{"formula": "overall reaction MoF6(g) + 3 CH3CH(CH3)OH(g) → Mo(s) + 3 CH3C(CH3)O(g) + 6 HF(g)", "xc": "r2SCAN+rVV10//rev-vdW-DF2", "remark": "this method missed its lab check, putting depositions too far uphill", "electronic reaction energy [eV]": 4.11, "reaction free energy with each gas at 1 bar (200 °C) [eV]": 0.08, "reaction free energy with each gas at 1 bar (300 °C) [eV]": -0.68, "reaction free energy with each gas at 1 bar (400 °C) [eV]": -1.45}
{"formula": "the reaction Ru(tmm)(CO)3(g) + 3 H2(g) → Ru(s) + C2H4(g) + 3 CO(g) + 2 CH4(g)", "case": "tmm: trimethylenemethane", "xc": "r2SCAN+rVV10//rev-vdW-DF2", "remark": "this method missed its lab check, putting depositions too far uphill", "electronic reaction energy [eV]": 0.29, "reaction free energy with each gas at 1 bar (200 °C) [eV]": -1.15, "reaction free energy with each gas at 1 bar (300 °C) [eV]": -1.50, "reaction free energy with each gas at 1 bar (400 °C) [eV]": -1.84}